First-principles data

tetragonal Ca2Co4Ge3P (space group P4mm, tetragonal) by GAM => DOS within ~0.4 eV of EF 0.603 states/eV per atom, DOS spin polarization near EF 6.92 %, max. atomic spin moment ms 0.525 μB
In2Al2P3As (space group Fmm2), neutral Al-on-In antisite, 32-atom cell, from the pure elements by r²SCAN+SOC (remark: doubtful: it includes the strain energy of another functional's geometry) => defect formation enthalpy ΔHf -0.64 eV
rhombohedral NaCa2AgBr6 (space group R3, rhombohedral), Lu substitutional on Ca (Lu_Ca) (site 1 of 2), 1-in-6 replacement by vdW-DF-C09 (remark: doubtful: the moment doesn't fit the electron count, so bands are partly filled on this k-mesh) => total magnetization of the cell 0.778 μB, max. atomic spin moment ms 0.364 μB
rhombohedral TiNb2Mo4Al (space group R-3m, rhombohedral) by MS1 => DOS within ~0.4 eV of EF 0.942 states/eV per atom
NbSnS2Se2 (space group P-1) by PBEsol+DMFT => maximum PM-phase persistent d-shell moment 0.213 μB, maximum instantaneous local moment of a d shell 1.681 μB, mass enhancement m*/m 1.141
monoclinic Cd2Zn2Se3Te (space group Pm, monoclinic) by HSE06 hybrid DFT => theoretical widest DOS gap near the Fermi level EF 1.319 eV, theoretical energy of the lowest unoccupied state relative to the highest occupied state 1.319 eV
triclinic AgSeO3 (space group P-1, triclinic), isolated sheet, 1L nanosheet by vdW-DF3-opt2 => CBM depth below vacuum 6.19 eV
rhombohedral YBiO3(0001) (space group R-3, rhombohedral), 9.8 Å thick film by MS1 => CBM depth below vacuum 3.24 eV